Calculations on MoTiN2 in P63/mmc, No. 194 with SevenNet-l3i5 (machine-learned potential) yield a frequency of the lowest Γ-point optical mode (negative values denote imaginary frequencies) of -156.2 cm^-1.

With r2SCAN, we obtain for Co3IrSi4 in R3, No. 146 (uniaxial [0001] strain of -1%) a frequency of the lowest Γ-point optical mode (negative values denote imaginary frequencies) of 150.4 cm^-1.

Calculations on ordered Ir3Li3ZnSn0.5Ge0.5 in Fmm2, No. 42 with PET-OMat-S (machine-learned potential) yield a frequency of the lowest Γ-point optical mode (negative values denote imaginary frequencies) of 47.09 cm^-1.

Calculations on omega-phase Ti ((10-10) biaxial strain, ε = +1%) with PBE yield a frequency of the lowest Γ-point optical mode (negative values denote imaginary frequencies) of 130.9 cm^-1.

Calculations on Nb2TaC3 in Amm2, No. 38 with SevenNet-l3i5 (machine-learned potential) yield a frequency of the lowest Γ-point optical mode (negative values denote imaginary frequencies) of 83.79 cm^-1.

With MEAM (force field), we obtain for Fe3Mn in R-3m, No. 166 a frequency of the lowest Γ-point optical mode (negative values denote imaginary frequencies) of 90.64 cm^-1.

With PBE, we obtain for RuSi2 in Fm-3m, No. 225 a frequency of the lowest Γ-point optical mode (negative values denote imaginary frequencies) of 248.8 cm^-1.

Calculations on Lu2SbBi in R-3m, No. 166 with MACE-MPA-0 (machine-learned potential) yield a frequency of the lowest Γ-point optical mode (negative values denote imaginary frequencies) of 82.61 cm^-1.